Calculated properties

Task: estimate the SevenNet-l3i5 (machine-learned potential) result for ordered Mg0.375Zn0.625O (space group Pm) (Pm chemical order, 42% hetero-pairs).
Answer: energy measured from that of the Pm ordering with an unlike-pair fraction of 46% 0.986 meV per atom

Q: What does LAK give for ordered CdSe0.375Te0.625 (space group Pm) (Pm chemical order, 54% hetero-pairs) (remark: doubtful: it includes the strain energy of another functional's geometry)?
A: The energy measured from that of the Pm ordering with an unlike-pair fraction of 46% is -2.714 meV per atom.

Q: What does DFT (LDA) give for Al4AsPSb2 (space group Pmm2) (Pm chemical order, 62% hetero-pairs) (remark: doubtful: it includes the strain energy of another functional's geometry)?
A: The energy measured from that of the Pm ordering with an unlike-pair fraction of 46% is 17.27 meV per atom.

Task: estimate the DFT (PBEsol) result for Cd4S2TeSe (space group Amm2).
Answer: energy measured from that of the Pm ordering with an unlike-pair fraction of 46% 13.32 meV per atom

Task: estimate the DFT (PBE) result for Mg2CdZnTe4 (space group Pm) (Pm chemical order, 62% hetero-pairs).
Answer: energy measured from that of the Pm ordering with an unlike-pair fraction of 46% 1.987 meV per atom

Task: estimate the DFT (r2SCAN) result for MgCdCu2O4 (space group Pm) (Pm chemical order, 62% hetero-pairs) (remark: doubtful: it includes the strain energy of another functional's geometry).
Answer: energy measured from that of the Pm ordering with an unlike-pair fraction of 46% -8.838 meV per atom